| formula | symmetry | case | functional | remark | summed spin population Σρ(Hf) [electrons] | summed spin population Σρ(O) [electrons] | summed spin population Σρ(Sc) [electrons] | summed spin population Σρ(Zr) [electrons] |
|---|---|---|---|---|---|---|---|---|
| ordered Hf₀.₅Zr₀.₅O₂ | Pc | Hf-site Sc, ferroelectric orthorhombic phase with alternating (001) planes of Hf and Zr, q = 0, S = 1/2, near-C1 symmetry | DD-PBE0 on HSE06 geometries | a lower, rearranged state exists | -0.01 | 1.04 | -0.01 | -0.02 |